Calculations on AsTe (Fm-3m) with WC yield a theoretical band gap of 0.00 eV. Calculations on monoclinic HfZrN (P2/m, no. 10) with DFT-HSE06 yield a volume of 15.9 Å³/atom. With DFT-PBEsol, we obtain for orthorhombic AlGaTe3 (Imm2, no. 44) (1/1 superlattice) a volume of 34.5 Å³/atom. With DFT-HSE06, we obtain for rhombohedral Nb3Ta2Mo2 (R-3m, no. 166) a theoretical band gap of 0.00 eV.